Simulation summary

Q: What does RPBE give for the •Ge≡Ge3 defect near the GeO₂/Ge(111) interface (1.0 Å into the Ge from interface 1, total charge 0, reaction: Ge• + H2 → Ge-H + H) (remark: one path at one site in one model; the released atom ends up bonded, not free; may include a change elsewhere in the stack; not checked against measurements)?
A: The apparent activation energy relative to the separated neutral dangling bond and gas-phase H₂ is 1.61 eV and the formation energy of the final state from the neutral dangling bond and gas-phase H₂ is 0.88 eV.

Q: What does r2SCAN+rVV10 give for a surface Si atom (bonded to 3 N, and to F of the adsorbate; 1.7 Å below the adsorbate-free surface's top heavy atom) beside reacted CF4 (split into CF2 (on N) and 2 × F (on Si)) on bare β-Si3N4(0001) (coverage 0.67 per nm²) (remark: the surface is metastable, as it has a lower form; other products may be lower)?
A: The d_min(Si–N) is 1.70 angstrom, the Si-N bond length (max) is 1.75 angstrom and the Si–F bond length to the adsorbate is 1.61 angstrom.

Q: What does r2SCAN ΔSCF on r2SCAN+rVV10 geometries give for a surface Hf atom (bonded to 7 O and F; 5.5 Å below the adsorbate-free surface's top heavy atom) beside intact adsorbed InMe3 on fluorinated m-HfO₂(1̄11) at a coverage of 18.3 F atoms nm⁻² (coverage 0.76 per nm²) (remark: its lab check passed, but had no case like this; the surface is metastable, as it has a lower form; partly dissociated, with a bond stretched by over 18%; its calibration, in a metal, may not carry over; at best metastable, as a reacted form is lower; a bond of the surface opens; less sure for a transition metal in a compound)?
A: The Hf 4f7/2 binding energy (referenced to the vacuum level of the adsorbate-free surface, calibrated to one measured line) is 23.85 eV.

Task: estimate the rev-vdW-DF2 result for the reaction H2* + Cl* → HCl* + H* on Si-terminated tetragonal WSi2(112) precovered with 8.0 Cl per nm² (1.24 nm² cell) (remark: the layer has a lower arrangement that the search missed; the barrier may be too high, as the path starts above the reactants' lowest state; the surface itself rearranges; may include a further rebuilding of the surface; DFT didn't follow the whole path).
Answer: breaking H–H bond length in the transition state 0.98 angstrom, length of the forming H-Cl bond in the transition state 1.63 angstrom, absolute value of the transition-state imaginary frequency, frozen slab 563 cm^-1, q_ads(TS), net Bader charge -0.51 e and ZPVE correction to the forward barrier height 0.04 eV